Simulation summary

With r2SCAN+rVV10, we obtain for single Pb atom on suspended 1H-MoS2 monolayer with a 21.8° 5-7 tilt grain boundary having S-S bonds (at the site where it adsorbs) (remark: the spin state depends on the k-mesh) a local magnetic moment on the Pb atom from Hirshfeld partitioning of 0.00 μ_B and a total magnetic moment of 2 μ_B.